Simulation summary

4H-carborundum in P6<sub>3</sub>mc, hexagonal, Cl–O defect pair (Cl<sub>C</sub>–O<sub>i</sub>), 4H polytype, charge +1, Cs symmetry, atom: the defect's O, with 2 Si as neighbours | DFT (r2SCAN) (remark: the structure may be metastable in r2SCAN; may depend on the cell's size and k-points) | Si–O–Si bond angle: 172 degrees